* Li2NiSnO4 (P4122): r2SCAN+U formation energy -1.90 eV per atom
* TmBiO3 (R-3): hybrid DFT (HSE06) (remark: 4f levels left out) calculated least direct gap 3.95 eV, calculated band gap with spin-orbit coupling 3.74 eV
* Al5Mg6CsTe14 (P1, #1): hybrid DFT (HSE06) calculated band gap 2.94 eV
* Cr2NiO7 (P21/c, #14): r2SCAN+U shear modulus 25 GPa, Young's modulus 57 GPa
* Ti2SeS3 (P-3m1, #164): r2SCAN+rVV10 formation energy -1.46 eV per atom
* Li8Mg4Hg3ZnP8 (Pm): DFT (r2SCAN) formation energy -0.58 eV per atom
* GaScAs2 (Pmc21, #26): DFT (r2SCAN) (remark: without LO-TO splitting) highest zone-center phonon 283 cm⁻¹
* LuCu2InTe4 (I-4), temperature: 600, bands: hse06, carriers: holes, doping: 19: AMSET without the carriers' screening of phonons (r2SCAN's bands fitted to HSE06's, with spin-orbit coupling) mobility of holes at 600 K by AMSET 12 cm²/(V s), mobility of holes at 600 K by AMSET along the second-best axis 11 cm²/(V s), share of polar phonons in the pure crystal's scattering of holes at 600 K 92 %, rate at which polar phonons scatter holes in the pure crystal at 600 K 91.4 per ps, mobility with 10¹⁹ holes per cm³ at 600 K by AMSET 10 cm²/(V s), conductivity with 10¹⁹ holes per cm³ at 600 K by AMSET 15 S/cm
* AgPt2Sr2 (Immm, #71): DFT (r2SCAN) magnetic moment 0.00 μB per atom
* Al9BeBO16 (R3m, #160): DFT (r2SCAN) magnetic moment 0.00 μB per atom
* AlBe4Pt (P-6m2, #187): DFT (r2SCAN) shear modulus 95 GPa, Young's modulus 235 GPa
* Sn2PbSr (R-3m, #166): DFT (r2SCAN) density 7.25 g/cm³, energy above competing phases 40 meV/atom, cohesive energy 3.20 eV/atom, states at Fermi level 0.42 per eV per atom
* YTc4Si2 (Cmmm), spin-orbit: if heavy: DFT (r2SCAN) logarithmic mean energy of the phonons that couple in r2SCAN, with any correction for spin-orbit coupling 20.5 meV, London penetration depth without defects in r2SCAN, with any correction for spin-orbit coupling 65 nm, coherence length without defects in r2SCAN, with any correction for spin-orbit coupling 35 nm, spread of the superconducting gap over the Fermi surface in r2SCAN, with any correction for spin-orbit coupling 49 %, product of λ and the phonons' mean square energy in r2SCAN, with any correction for spin-orbit coupling 484 meV², thermodynamic critical field at 0 K 111 mT
* TiVO4 (C2/m), double counting: following, bands: r2scan, kelvin: 600, wavelength: 633: r2SCAN+DMFT at 600 K with no U on the anions reflectance at 633 nm by DMFT 18 %, absorption coefficient at 633 nm by DMFT 5.0 per μm, photon energy at which an insulator's absorption reaches 5 per μm by DMFT 2.0 eV, solar absorptance of an insulator's 200 nm film by DMFT 56 %
* ScSbTe3 (R3m, #160): hybrid DFT (HSE06) calculated least direct gap 1.01 eV
* CdCu2GeSe3S (Cm, #8): DFT (r2SCAN) lattice thermal conductivity along a at 300 K by the Boltzmann equation in r2SCAN 4.37 W/(m K), lattice thermal conductivity along b at 300 K by the Boltzmann equation in r2SCAN 3.92 W/(m K), lattice thermal conductivity along c at 300 K by the Boltzmann equation in r2SCAN 4.08 W/(m K), free path beyond which half of the heat is carried at 300 K by the Boltzmann equation in r2SCAN 165.8 nm, mean lattice thermal conductivity with one isotope of each element at 300 K by the Boltzmann equation in r2SCAN 4.01 W/(m K), share of the heat-carrying phonons' scattering that is by four-phonon collisions at 300 K by the Boltzmann equation in r2SCAN 15.2 %